First-principles data

amorphous SiCN:H with a hydrogen content of 39 at.% (simulation cell Si36N22C28H54), reaction Si-CH3 + HBr → Si-Br + CH4 of one molecule with one Si-CH3 bond, single typical site: bond length 1.87 Å, Si under attack with 1 H and 3 C neighbors, departing C with 3 H and 1 Si neighbors at 105°, 113° and 114° to the bond
functional: r2SCAN+rVV10
remark: the glass is a bond-switching model
zero-point vibrational energy correction for the pre-reactive complex with respect to the separated molecule and glass: 0.04 eV
ZPE of products minus ZPE of reactants (free gas and empty glass as reactants, by-product removed to the gas phase): 0.07 eV